A neutral Ge vacancy (site 4 of 4) in SnSi2Ge3 (P-4m2) (24-atom cell, from the pure elements) was studied in rMS-RPBEl (remark: doubtful: it includes the strain energy of another functional's geometry), where its formation energy E_f equals 1.0 eV.

Within vdW-DF2, neutral antisite Ag on the Cu sublattice (next to 6 Ag and 6 Cu) in tetragonal Ag2Cu3 (P42/m) (supercell size: 30 atoms, chemical potential limit: Ag-rich) (remark: doubtful: it includes the strain energy of another functional's geometry) is found to have a formation energy E_f of 1.2 eV.

A neutral missing Sn atom (site 2 of 5) in monoclinic Sn5Ge9 (Cm) (supercell size: 42 atoms, chemical potential limit: Ge-rich) was studied in r2SCAN, where its formation energy E_f equals 2.8 eV.

A neutral missing Rh atom in orthorhombic Ti2Rh (Cmcm) (supercell size: 36 atoms, chemical potential limit: Ti-rich) was studied in r2SCAN+SOC (remark: doubtful: it includes the strain energy of another functional's geometry), where its formation energy E_f equals 0.9 eV.